Simulation summary

Task: estimate the DD-RSH-CAM result for SiH8 [I-4m2] (at 1 GPa).
Answer: computed Eg^dir 10.91 eV